crystal  space group  system  method  result
Nb3WFe2  P4/mmm, No. 123  spins ferromagnetic  PBEsol  ΔHf -0.03 eV per atom
sodium pyrosilicate  P2/c, No. 13  +1% biaxial strain in the (001) plane  DD-r2SCANH  calculated band gap 7.44 eV